SnGe (Pmma), -0.8% uniaxial strain along [100]
functional: GGA-PBEsol
strain energy: 0.508 meV per atom
uniaxial stress (tension positive): -0.516 GPa

GaAl₅As₆ (Cm, no. 8), +2% strain along [100], no Poisson relaxation
functional: GGA-PBE
strain energy: 3.507 meV per atom
uniaxial stress (tension positive): 2.377 GPa

Ti3V2C2N3 (R3m), +5.4% shear strain between [0001] and [1-100]
functional: GFN1-xTB (tight binding)
strain energy: 8.861 meV per atom
τ_shear: 6.094 GPa

Sn₃GeSi₂N₈ (Pm, no. 6), (100)-plane biaxial strain: +0.75%
functional: r²SCAN
strain energy: 1.318 meV per atom
avg. in-plane stress (+ = tension): 2.230 GPa

BiSbSe₃, atomically thin sheet, in-plane εxx = εyy = +1%
functional: PET-OMat-S (machine-learned potential)
strain energy: 1.358 meV per atom
avg. in-plane σ2D (tension > 0): 0.724 N/m

Al2O3 (Pna21), +2.4% biaxial strain in the (010) plane
functional: GGA-PBE
strain energy: 11.12 meV per atom
avg. in-plane stress (+ = tension): 7.935 GPa

LaNdO₃ (P3m1, no. 156), (0001)-plane biaxial strain: +0.5%
functional: SevenNet-0+D3(BJ) (machine-learned potential)
strain energy: 0.526 meV per atom
avg. in-plane stress (+ = tension): 1.040 GPa

cuprite Cu₂O, [001] axis strained uniaxially by -0.75%
functional: PBE+D3(BJ)
strain energy: 0.046 meV per atom
uniaxial stress (tension positive): -0.142 GPa